crystal; space group; functional; result
Ac3OsBr3; #11; r²SCAN+rVV10; "⟨V_Bader⟩(Ac) 28.6 Å^3; ⟨V_Bader⟩(Os) 37.0 Å^3; ⟨V_Bader⟩(Br) 41.9 Å^3"
Ag4Zn2Ga; Cmmm; r²SCAN; bulk modulus B 92 GPa